tetragonal Rb5PF2 (space group P4/mmm) | DFT-PBE (remark: doubtful: it includes the strain energy of another functional's geometry) | heat of formation: -1.33 eV per atom